Within PBEsol, B3Cu3Pt6S14Si (space group P2221) is found to have a density of 6.97 g/cm^3 and an energy relative to the most stable decomposition products of 25 meV per atom. Li6Hf2Zr5TiNi8In6Pb2 (space group R3m) was studied in HSE06, where its calculated smallest valence-to-conduction band separation at the same k-point equals 0.89 eV, its density equals 8.45 g/cm^3 and its energy relative to the most stable decomposition products equals 32 meV per atom. Within a fit to the RPA's screening (on r²SCAN's bands), HfMg4N4 (space group P-1) is found to have a range-separation parameter of 1.32 Å⁻¹. Ca2Cu (space group Pnma) was studied in r²SCAN+rVV10, where its E_form equals -0.1 eV per atom.